Computed values

[DFT (LDA)] AlCu2Ti [P6_3/mmc], (10-10) face, 10.6 Å film: computed band gap = 0.00 eV
[HSE03] RuRh2Pt [I-4m2], (100) surface, 5.7 Å film: computed band gap = 0.00 eV